Simulation summary

SnS2 (110) (space group Pnma, #62) was studied in r²SCAN+rVV10, where its surface energy γ equals 0.4 J/m^2.
ordered CdTe0.75S0.25 (010) (space group Pmm2, #25) was studied in r²SCAN+rVV10, where its surface energy γ equals 0.4 J/m^2.
ZrSn3O8 (010) (space group Pmn2_1, #31) was studied in r²SCAN, where its surface energy γ equals 1.3 J/m^2.
Zr6Ru6OsAl (41-50) (space group R-3, #148) was studied in r²SCAN, where its surface energy γ equals 2.5 J/m^2.
VFeRuAl (100) (space group P4/nmm, #129) (no spin) was studied in r²SCAN, where its surface energy γ equals 3.0 J/m^2.
Within r²SCAN, LiFeIr3Al (102) (space group Amm2, #38) is found to have a surface energy γ of 2.6 J/m^2.
AuGa15As15I (310) (space group Cm, #8) was studied in r²SCAN, where its surface energy γ equals 0.5 J/m^2.
The (101) surface of VMo2Si6 (space group Immm) was studied in r²SCAN, where its surface energy γ equals 2.3 J/m^2.
Sc4P3 (332) (space group I-43d, #220) was studied in r²SCAN, where its surface energy γ equals 1.4 J/m^2.
The (100) surface of AcVO4 (space group Cmce) was studied in r²SCAN, where its surface energy γ equals 0.5 J/m^2.
BaSnAs2 (100) (space group I4/mcm, #140) was studied in r²SCAN+rVV10, where its surface energy γ equals 0.7 J/m^2.
Within r²SCAN, HfSn2O6 (110) (space group Cmmm, #65) is found to have a surface energy γ of 1.6 J/m^2.
Sc5HfN4 (401) (space group C2/m, #12) was studied in r²SCAN, where its surface energy γ equals 1.8 J/m^2.
Within r²SCAN, Na3SrNb4O12 (101) (space group P4_2mc, #105) is found to have a surface energy γ of 1.2 J/m^2.
Within r²SCAN, B2 CuBe (211) is found to have a surface energy γ of 2.2 J/m^2.
Within r²SCAN+rVV10, NaTl4In5Se10 (100) (space group I4/mcm, #140) is found to have a surface energy γ of 0.3 J/m^2.
V6ReFe (104) (space group I4/mmm, #139) was studied in r²SCAN, where its surface energy γ equals 3.1 J/m^2.
Within r²SCAN, the (100) surface of NaAgBeSiS4 (space group I-4) is found to have a surface energy γ of 0.4 J/m^2.
SrZn11 (312) (space group I4_1/amd, #141) was studied in r²SCAN, where its surface energy γ equals 1.1 J/m^2.
Within r²SCAN+rVV10, In3GaSe3 (210) (space group Pnnm, #58) is found to have a surface energy γ of 0.5 J/m^2.
The (101) surface of AgMg2InS4 (space group I-42m) was studied in r²SCAN+rVV10, where its surface energy γ equals 0.7 J/m^2.
Sn2Ta2O7 (211) (space group Fd-3m, #227) was studied in r²SCAN+rVV10 (remark: perhaps lowered by a distortion), where its surface energy γ equals 0.7 J/m^2.
Within r²SCAN+rVV10, the (001) surface of LaNd3Ag4Cl16 (space group P-4) is found to have a surface energy γ of 0.4 J/m^2.
Within r²SCAN+rVV10, the (131) surface of Rb7SrCe3GdS12 (space group P2) is found to have a surface energy γ of 0.4 J/m^2.
Within r²SCAN+U, MgVP4O12 (11-1) (space group C2/c, #15) is found to have a surface energy γ of 0.9 J/m^2.
CaIn2SnN4 (110) (space group Pmn2_1, #31) was studied in r²SCAN+rVV10, where its surface energy γ equals 1.4 J/m^2.
Within r²SCAN+rVV10, ordered Hf0.25Ti0.75O2 (110) (space group P2/c, #13) is found to have a surface energy γ of 1.4 J/m^2.
The (100) surface of Ba4Cd4Ge19 (space group I-43m) was studied in r²SCAN, where its surface energy γ equals 0.7 J/m^2.
CrWO6 (10-1) (space group P-1, #2) (no spin) was studied in r²SCAN+U+rVV10, where its surface energy γ equals 0.5 J/m^2.
Within r²SCAN+rVV10, ordered MgSn0.5Si0.5P2 (103) (space group I-4, #82) (remark: may be polar) is found to have a surface energy γ of 1.1 J/m^2.
Ag3VTe4 (100) (space group P-43m, #215) was studied in r²SCAN (remark: may be polar), where its surface energy γ equals 0.3 J/m^2.
Within r²SCAN, the (3-2-11) surface of Th2Rh12As7 (space group P-3) is found to have a surface energy γ of 1.3 J/m^2.